Task: estimate the PBE0-D3(BJ)//ωB97X-D3(BJ) result for the gas-phase dissociative electron attachment e⁻ + Hacac → CH3C(OH)CHCO + CH3⁻ (parent molecule: acetylacetone (enol)) (remark: not checked against measurements).
Answer: 0 K thermochemical threshold energy 3.82 eV

Q: What does RPBE//rev-vdW-DF2 give for the N-transfer step from adsorbed HCN to the Ru(10-15) surface, HCN* → CH* + N*?
A: The barrier height from the adsorbed reactant to the transition state is 0.85 eV and the E_a,app (from the gas-phase reactant) is -0.91 eV.

Task: estimate the r²SCAN result for a Ga atom (with a share of the trapped electrons; neighbours O at 1.94, 1.96, 2.00 and 2.28 Å; nearest metal Ga at 2.54 Å; 1.53 Å from the defect) at an O vacancy (charge 0; the missing O was bonded to 3 Ga; nearest metals Ga at 1.5 Å, Ga at 1.7 Å, Ga at 2.0 Å, Ga at 2.8 Å and Ga at 3.1 Å) in am-Ga2O3 (remark: not checked against measurements; a learned potential made the glass; with the core hole its sign may differ).
Answer: Ga 1s binding energy shift in the initial-state approximation, relative to the Ga mean in the pristine film 0.20 eV and Ga 1s binding energy shift without final-state effects, relative to the same atom in the absence of the defect 0.20 eV

Task: estimate the r²SCAN result for interstitial H at the coincidence interface of Si-terminated NiSi2(111) with Ti-terminated TiN(111) (one solute per 0.88 nm² of interface, lattice-matched at 7:12 surface cells with a 10.9° twist, mismatch strain of -2.8% and -2.8% taken up by TiN) (remark: this method missed its lab check; an idealized interface, with no sites tried inside the TiN; the conductor would break within itself first).
Answer: free-surface minus interface segregation energy per solute atom (Rice-Wang, negative = embrittling), with the solute on the NiSi2 fracture surface -0.06 eV and change in Griffith work of interfacial separation due to the solute, per unit area, solute on the NiSi2 free surface after cleavage -0.01 J m-2

Task: estimate the RPBE//rev-vdW-DF2 result for the reaction MoOBr4* → MoBr4* + O* on Si-terminated hexagonal MoSi2(10-11) (remark: only an estimate, as no saddle converged; further bonds break past the saddle).
Answer: E_a,app (from the gas-phase reactant) -1.13 eV

Task: estimate the ωB97M-V//PBE0-D3(BJ) result for gaseous CoCp(CO)(NCMe) (NCMe: acetonitrile) (remark: a ground state's spin is unsure).
Answer: spin multiplicity of the ground state 1

Q: What does LDA give for polar orthorhombic (Pca21) ZrO2 with Bi on 12.5% of the cation sites and compensating vacancies on 3.12% of the O sites (stress-free, one quasi-random Zr28Bi4O62 cell, lowest unconstrained path found for polarization reversal in 32 formula units) (remark: not checked against measurements)?
A: The polarization switching barrier is 56.6 meV per formula unit.

Q: What does r²SCAN+rVV10 give for Hf0.5Zr0.5O2 in the monoclinic P21/c phase with cation-site fractions of 6.25% La and 6.25% Al and a compensating O-site vacancy fraction of 3.12% (no applied stress, one SQS realization with cell contents Hf14Zr14La2Al2O62)?
A: The ECN of Al is 4.6, the average bond distance of Al to its bonded neighbors is 1.894 Å, the ECN of O is 3.2 and the average bond distance of O to its bonded neighbors is 2.118 Å.

Task: estimate the r²SCAN+rVV10 result for the etch step (*O)3SiH + H2O(g) → (*O)3Si(OH) + H2(g) (H2O replacing H) on α-cristobalite SiO2(101) at a single-silanol coverage of 4.9 groups/nm² (computational cell spanning 1.63 nm² in the surface plane) (remark: charges from the smooth valence density).
Answer: atoms-in-molecules charge on the reacting silicon atom in the transition structure 3.20 e and atoms-in-molecules charge on the reacting oxygen atom in the transition structure -1.41 e

Q: What does RPBE//rev-vdW-DF2 give for the reaction TiH(CH3)Cl2* + H* → Ti(CH3)Cl2* + H2* on Al-terminated Al3Ti(110) (remark: the saddle is only one stage's, and another may be higher; DFT didn't follow the whole path)?
A: The E_a relative to separately adsorbed reactants is 0.83 eV.

Q: What does r²SCAN+rVV10 on rescaled r²SCAN geometries give for C at a vacancy trap on the Ru sublattice of ruthenium monosilicide (Pm-3m) (C neighbouring 2 Si and 3 Ru, vacancy creation included, C from CH4 precursor giving off H2, Ru removed to its elemental phase) (remark: not checked against measurements)?
A: The energy of solution ΔE_sol (ZPE not included) is 5.84 eV and the solution energy with zero-point vibrational energy (ZPVE) evaluated at the r2SCAN level is 5.30 eV.

Q: What does LAK on r²SCAN geometries give for an O atom (bonded to 3 In and 1 Ga; to 3 In without the defect; 3.89 Å from the defect) at an O vacancy (charge 0; the missing O was bonded to 1 In, 1 Ga and 2 Zn; nearest metals In at 1.9 Å, Zn at 2.0 Å, Zn at 2.2 Å, Ga at 2.3 Å and Zn at 3.6 Å) in low-density amorphous structure of InGaZnO4 at 5.53 grams per cubic centimetre (remark: such values missed their lab check; a learned potential made the glass)?
A: The oxygen-17 quadrupolar coupling C_Q is 3.11 MHz.

Q: What does transition-state theory with Eckart tunneling on PBE0-D3(BJ)//ωB97X-D3(BJ) give for gas-phase abstraction from NbBr5 by atomic hydrogen to form NbBr4 and HBr (remark: not checked against measurements)?
A: The common logarithm of the high-pressure limiting rate coefficient in cm³ molecule⁻¹ s⁻¹ at 100 °C is -9.7, the common logarithm of the high-pressure limiting rate coefficient in cm³ molecule⁻¹ s⁻¹ at 200 °C is -9.7, the common logarithm of the high-pressure limiting rate coefficient in cm³ molecule⁻¹ s⁻¹ at 300 °C is -9.7 and the common logarithm of the high-pressure limiting rate coefficient in cm³ molecule⁻¹ s⁻¹ at 400 °C is -9.6.

Q: What does HSE06+D3(BJ)//r²SCAN+rVV10 give for Al_6/1T-PtSe2 (monolayer) (no reaction with the surface) (remark: the same calculation in r2SCAN+rVV10 missed its lab check; a larger cell may hold a lower, longer shape; rests on an intact structure that is metastable against reacting with the surface)?
A: The energy of the heaped or upright form less the flat-lying form is 0.36 eV.

Q: What does RPA@PBEsol//r²SCAN+rVV10 give for adsorbed SiCl4 on the clean (001) surface of C54-TiSi2 (molecularly adsorbed at 0.64 per nm²) (remark: not checked against measurements; the thin slab distorts; the surface is metastable, as it has a lower form; at best metastable, as a reacted form is lower in r2SCAN+rVV10)?
A: The ΔE_ads (negative means binding) is -0.48 eV.

Task: estimate the scalar-relativistic r²SCAN result for the K–Ge pair (neutral atoms, isolated) (lab energies for Ge on stationary K, classical scattering off the repulsive wall of the lowest electronic state found) (remark: not checked against measurements).
Answer: stopping cross section due to elastic nuclear collisions at 286 eV 495 eV Å², stopping cross section due to elastic nuclear collisions at 857 eV 851 eV Å², stopping cross section due to elastic nuclear collisions at 2858 eV 1400 eV Å² and stopping cross section due to elastic nuclear collisions at 8573 eV 2070 eV Å²

Task: estimate the ωB97X-D3(BJ) result for gaseous MoCl3⁺ (triplet, cation of: molybdenum trichloride).
Answer: minimum center–ligand bond length r(Mo–Cl) 2.150 Å, maximum centre-to-ligand Mo–Cl distance 2.168 Å, minimum Cl-Mo-Cl angle 115 degrees and max. bond angle Cl-Mo-Cl 130 degrees

Q: What does r²SCAN+rVV10 give for the reaction Si-CH3 + HCl → Si-Cl + CH4 of one molecule with one Si-CH3 bond in methylated silica glass (SiCOH) with three Si atoms for every two methyl groups (simulation cell Si27C18O45H54) (after reaction at one Si–C bond (1.83 Å) chosen for its low-lying transition state, where the attacked Si had 3 O and 1 C neighbors and the leaving C had 3 H and 1 Si, at 111°, 111° and 111° to the bond) (remark: the glass is a bond-switching model)?
A: The distance between the attacked Si and the Cl of the molecule is 2.03 Å.

Q: What does r²SCAN give for a Zn atom (bonded to 4 O and 1 H; to 5 O without the defect; 1.96 Å from the defect) at an O vacancy holding one H (charge +1; as H on metal; the missing O was bonded to 1 In, 1 Ga and 2 Zn; nearest metals Ga at 1.8 Å, Zn at 2.0 Å, In at 2.1 Å, Zn at 2.7 Å and Zn at 3.0 Å) in amorphous In-Ga-Zn oxide (In:Ga:Zn = 5:1:6) (remark: not checked against measurements; a learned potential made the glass; without the cell's charged background, about 0.2 eV higher per unit of positive charge; with the core hole its sign may differ)?
A: The Zn 1s binding energy shift in the initial-state approximation, relative to the Zn mean in the pristine film is 0.64 eV and the Zn 1s binding energy shift without final-state effects, relative to the same atom in the absence of the defect is 0.63 eV.

Q: What does PBEsol give for Si/Sn co-substituted Pca2₁ HfO2 (Si on 3.12% of cation sites, Sn on 3.12% of cation sites) (no applied stress, one SQS realization with cell contents Hf30SiSnO64) (remark: not checked against measurements)?
A: The tr(ε_∞)/3 is 5.09.

Q: What does PBE0-D3(BJ)/SMD//B3LYP-D4 give for the aqueous cleavage of the Si-O bond of Si(CH3)-O at a corner of the cage Si4O6, whose other corners bear H (a cluster model of a low-k organosilicate) by HF2⁻ (extra explicit waters: 3, etchant: 1 M, mechanism: associative) (remark: this method missed its lab check)?
A: The Gibbs free energy of the reactant complex relative to the separated reactants at 25 °C is 31.6 kJ mol⁻¹, the ΔG of TS1 for Si-F bond formation at 25 °C with respect to the separate reactants is 53.4 kJ mol⁻¹, the Gibbs free energy of the intermediate (adduct) relative to the separated reactants at 25 °C is 35.9 kJ mol⁻¹, the relative Gibbs energy of TS2 at 25 °C (Si-O cleavage and 2 H transfers, separated reactants set to zero) is 41.5 kJ mol⁻¹ and the Gibbs energy ΔG of the post-reactive complex relative to the reactants at infinite separation (25 °C) is -40.9 kJ mol⁻¹.

Task: estimate the BEEF-vdW on rev-vdW-DF2 geometries result for an ordered monolayer of the alkyne C10H18 (Ge-H* + R-C≡CH → Ge-CH=CHR*, R = octyl) on (100)-oriented germanium (2x1 reconstruction, each dimer atom passivated by one hydrogen atom) (coverage 3.13 molecules nm⁻², 1 per surface cell) (remark: not checked against measurements).
Answer: average reaction energy per adsorbate (uncoated surface and gas as reference, negative = favourable) -2.19 eV

Task: estimate the CCSD(T)//PBE0-D3(BJ) result for the gas-phase reaction Cd(NEtMe)2 → Cd(NHMe)(NEtMe) + C2H4 (remark: not checked against measurements).
Answer: heat of reaction at 298 K (ΔH, negative if exothermic) 80.5 kJ mol⁻¹

Task: estimate the r²SCAN+rVV10//rev-vdW-DF2 result for SiFI3 adsorbed on the Ni/Si-terminated NiSi(111) surface (remark: the same calculation in rev-vdW-DF2 missed its lab check on binding energies).
Answer: harmonic ΔG_ads at 200 °C, 10 Pa 0.58 eV, harmonic ΔG_ads at 300 °C, 10 Pa 0.85 eV and harmonic ΔG_ads at 400 °C, 10 Pa 1.11 eV

Task: estimate the binary-encounter-Bethe (BEB) theory on Hartree-Fock orbitals with an ωB97M-V threshold result for gaseous Sb(OEt) (name: ethoxoantimony) (remark: not checked against measurements).
Answer: total cross section for ionization by electron impact at 8 eV 0.0429 Å², total cross section for ionization by electron impact at 10 eV 0.582 Å², total cross section for ionization by electron impact at 12 eV 1.21 Å², total cross section for ionization by electron impact at 15 eV 2.45 Å², total cross section for ionization by electron impact at 20 eV 4.85 Å² and total cross section for ionization by electron impact at 30 eV 8.26 Å²

Task: estimate the LC-ωPBE-D3(BJ)/SMD//B3LYP-D4 result for the neutral hydrolysis of the Si-N bond in the silicon oxynitride cluster model Si(OSiH3)2(OH)-NHSiH3 in water (associative mechanism in pure water, 3 extra explicit H2O, alternative to the lowest-energy path found) (remark: this method missed its lab check; ωB97M-V's Si-N barriers are far below those from measured etch rates).
Answer: Gibbs free energy of activation ΔG‡ at 25 °C for the greatest climb from the reactants or any previously reached minimum 81.2 kJ mol⁻¹

Q: What does DD-PBE0 on HSE06 geometries give for B on Si's site next to Pt on Si's site in diamond cubic Si (Fd-3m) (charge 0, spin 1/2, about C3v symmetry, nucleus: Si with 1 B at 2.07 Å and 3 Si at 2.38 to 2.40 Å, 2.07 Å from the atom with the most spin, mean of 3 alike)?
A: The spin-up minus spin-down electron count in the atom's Voronoi cell is 0.015 electrons.

Q: What does transition-state theory on r²SCAN+rVV10 give for the reaction HfCl4 → HfCl3* + Cl* at a full inhibitor layer of 1,2-ethanedithiol (bound by ethanedithiol → C2H4* + 2 S* + H2; 2.0 per nm²), less one molecule per cell, on bare W(110) surface (in-plane cell area 1.48 nm², pressure of the gas 10 Pa) (remark: not checked against measurements; from a constrained structure, not a true saddle; the inhibitors move aside, over an unknown barrier; the product can fall back, so it assumes a further step that takes 1 s; with estimated vibrations)?
A: The log10(r_net / s⁻¹) per site at 150 °C, competing reactions neglected is -1.3, the log10(r_net / s⁻¹) per site at 250 °C, competing reactions neglected is -1.0 and the log10(r_net / s⁻¹) per site at 350 °C, competing reactions neglected is -0.7.

Task: estimate the PBE0-D3(BJ)//ωB97X-D3(BJ) result for gaseous Mo(EtCp)(CO)2 (name: dicarbonyl(ethylcyclopentadienyl)molybdenum).
Answer: change in electronic energy from doublet to quartet 0.18 eV

Task: estimate the transition-state theory on rev-vdW-DF2//r²SCAN+rVV10 result for bis(tert-butylimido)bis(dimethylamido)molybdenum adsorbed on a full inhibitor layer of acetylacetone (enol) (bound by Hacac → C5H7O2* + ½ H2; 3.3 per nm²), less one molecule per cell, on bare Mo(110) (1.54 nm² cell, gas at 10 Pa) (remark: not checked against measurements; with estimated vibrations).
Answer: log₁₀ of the equilibrium fractional surface coverage of the undissociated molecule at 250 °C, reactions excluded -9.2

Q: What does PBEsol on r²SCAN geometries give for Na-for-Ti substitution in amorphous TiN (average over sites) (remark: not checked against measurements; a learned potential made the glass)?
A: The substitution energy with bulk Na and bulk Ti as reference states is 2.78 eV.

Q: What does RPBE on r²SCAN geometries give for Co migration by the vacancy mechanism in VN (P-6m2) (on V's site, paired with a vacancy of V, rich limits set by the pure elements or spontaneous vacancies, ignoring other compounds) (remark: the same calculation in r2SCAN missed its lab check; diffusion in real samples may be far faster)?
A: The E_a for diffusion, equilibrium c_v, V-rich is 5.89 eV and the E_a for diffusion, equilibrium c_v, N-rich is 3.94 eV.